Simulation summary

Si(100)-(2×1), with one Br on each dimer atom, etch step (*Si)2(*SiBr)SiBr + Br2(g) → (*Si)(*SiBr)SiBr2 + *SiBr (Br2 breaking the Si-Si back bond), 1.18 nm² cell by HSE06-D3(BJ)//r2SCAN+rVV10 with a ωB97M-V cluster correction (remark: not checked against measurements) → reactant adsorption energy before reaction (negative means binding) -0.26 eV, reaction energy from the separated reactants to the product -0.29 eV